Calculated properties

When a Ti_{Ga}^{×} center (next to 1 Cu, 3 Ga and 7 Ti) in Ti3CuGa3 (space group C2/m, #12) (42-atom supercell) is calculated with DFT-HSE06, the density of states within about 0.4 eV of the Fermi energy is 0.490 states/eV per atom. We ran DFT-r2SCAN on a neutral Sb interstitial in Ti2SbS (space group R3m) (52-atom cell) and found that its density of states within about 0.4 eV of the Fermi energy is 0.712 states/eV per atom. We ran rev-vdW-DF2 on a Mo_{Ta} center in Ta2Pd (space group Fmmm, #69) (substitution level 1/18) and found that its density of states within about 0.4 eV of the Fermi energy is 0.734 states/eV per atom. We ran DFT (LDA) on an Ir_{Al} center in FeSi-type PtAl (substitution level 1/32) and found that its density of states within about 0.4 eV of the Fermi energy is 0.274 states/eV per atom. We ran DFT-r2SCAN on an Al_{Si} center in Sc3Si2 (space group P4/mbm, #127) (substitution level 1/12) and found that its density of states within about 0.4 eV of the Fermi energy is 0.845 states/eV per atom. We ran DFT-PBEsol on a V_{Ba}^{×} center in BaSrBiF2 (space group I4mm, #107) (25-atom supercell) and found that its density of states within about 0.4 eV of the Fermi energy is 0.206 states/eV per atom. When In4Ga2As3Sb3 (space group Pm, #6) is calculated with DFT (LDA), the density of states within about 0.4 eV of the Fermi energy is 0.083 states/eV per atom. When a Sc_{Sr}^{×} center in SrSc2In3 (space group P4/mmm, #123) (24-atom supercell) is calculated with OFR2, the density of states within about 0.4 eV of the Fermi energy is 0.748 states/eV per atom.